Simulation summary

PBEsol predicts that Pb₃S₂Se in #164 has an enthalpy of formation of -0.55 eV atom⁻¹.
PBE gives NbTiSiGe in #47 (external pressure of 10 GPa) a distance from Ti to its farthest first-shell neighbor of 2.917 Å and a relative volume variation of -6.317 %.
PBE+D4 gives RbNaLi₂O₂ in #31 (+2.4% [001] uniaxial strain, lateral dimensions fixed) a me* of 0.46 m_e.
PBE+U gives Mg2Mn2Ta2O9 in P-3c1 a largest atomic spin magnetic moment of 4.610 μ_B.